r²SCAN+SOC predicts that negative charge carriers (e⁻) in orthorhombic BaCO3 [No. 62] has a Seebeck coefficient α for a doping density of 1e+18/cm³ at 300 K of -484 uV/K, a Seebeck coefficient α for a doping density of 1e+19/cm³ at 300 K of -288 uV/K, a Seebeck coefficient α for a doping density of 1e+20/cm³ at 300 K of -116 uV/K and a Seebeck coefficient α for a doping density of 1e+21/cm³ at 300 K of -30 uV/K.